Computed values

At the RPBE//rev-vdW-DF2 level, the reaction AlH2(N(CH3)2)* → AlH2* + N(CH3)2* on W(110) shows a forward activation barrier from the adsorbed reactant of 0.44 eV and an Ea,app (from the gas-phase reactant) of -1.82 eV.